ordered HfFeIrAl<sub>0.5</sub>Ga<sub>0.5</sub> [P-4m2], 1:1 superlattice by hybrid DFT (HSE06) => formation enthalpy -0.66 eV atom⁻¹
YCu4In [F-43m] by PET-OMat-S (machine-learned potential) => formation enthalpy -0.28 eV atom⁻¹
YLuCr<sub>2</sub>O<sub>8</sub> [Pmma], 2:2 superlattice by DFT (PBEsol) => V/N 12.8 A^3/atom
HfSb2 [P4/nmm] by PET-MAD-S 1.6 (machine-learned potential) => bulk modulus 90 GPa
Mn2CoGa [F-43m] by MS-PBEl (remark: doubtful: the run may have ended in a false, metastable or unconverged electronic or spin state) => DOS within ~0.4 eV of E<sub>F</sub> 0.457 states/eV per atom, spin polarization near the Fermi level 11.11 %, highest spin moment of any atom 3.579 μB
M'-gadolinium tantalate by hybrid DFT (HSE06) => calculated band-gap energy 5.54 eV
Nb<sub>2</sub>Ta<sub>2</sub>Co<sub>6</sub>AgIr [R3m], 2:2 superlattice by DFT (r2SCAN) => net magnetization 0.90 Bohr magnetons per atom
Heusler FeCo<sub>2</sub>Ga by WC => DOS within ~0.4 eV of E<sub>F</sub> 0.478 states/eV per atom, spin polarization near the Fermi level -6.40 %, highest spin moment of any atom 2.752 μB
TiIrRhZn [F-43m] by PBEsol+DMFT => largest paramagnetic-state d-shell local moment at long times 0.008 μB, max. instantaneous d moment 1.537 μB, m*/m<sub>band</sub> 1.088
Y<sub>2</sub>Pt<sub>2</sub>NiPdIn<sub>2</sub> [P3m1], 1:1 superlattice by DFT (r2SCAN) => formation enthalpy -0.88 eV atom⁻¹
ordered NiZn<sub>0.5</sub>Hg<sub>0.5</sub>Ga [P-4m2], 2:2 superlattice by DFT (r2SCAN) => DOS within ~0.4 eV of E<sub>F</sub> 0.397 states/eV per atom
ordered NiPdGe<sub>0.5</sub>Si<sub>0.5</sub> [P4mm], 1:1 superlattice by MACE-MPA-0 (machine-learned potential) => shear modulus (VRH average) 41.83 GPa, Young's modulus (Voigt–Reuss–Hill average) 114.2 GPa, highest Gamma-point phonon wavenumber of the calculated cell 320.1 1/cm, Poisson's ratio (Hill) 0.365, longitudinal acoustic velocity (polycrystalline average) 4.930 km s⁻¹, v<sub>t</sub> (polycrystal) 2.271 km s⁻¹